{"compound": "γ-Ge3N4", "space_group": "Fd-3m", "system": "N vacancy", "method": "r2SCAN with HSE06 band edges", "transition level above valence band (0/-1) [eV]": 3.02, "transition level below conduction band (0/-1) [eV]": 0.42}